DFT results

r²SCAN predicts that the Σ = 5 (210) symmetric tilt boundary about [001] in fcc iridium decorated with substitutional thorium (boundary decorated with one Th atom per 0.17 nm², elongated along its normal at 0 K with the cross-section held fixed, bicrystal cell of 30 sites, smallest width 3.9 Å, interboundary distance 13 Å, strain computed from the undecorated bicrystal's length) has a distance between the Ir-Ir neighbours that the load stretches most (at 0% strain) of 2.68 Å, a largest void radius at 0% strain (measured to the nearest nucleus) of 2.3 Å, a largest void radius at 18% strain (measured to the nearest nucleus) of 2.7 Å and a largest lateral slip between neighbouring atoms (at 18% strain) of 2.3 Å.